Computed values

crystal & symmetry & system & method & remark & theoretical band gap [eV] & measured \\
\hline
AgCl & P42/mnm & (110) surface, 17.5 Å film & DFT-PBEsol & doubtful: the cells may differ in a second way, such as a distortion that only some of them made, so their differences needn't come from the stated change & 1.48 & bulk AgCl (rock-salt, Fm-3m): band gap = 3.2 eV (300 K, indirect) \\
orthorhombic Nb$_{2}$Mn$_{2}$FeAl & Cmcm, #63 & - & MS1 & - & 0.00 & - \\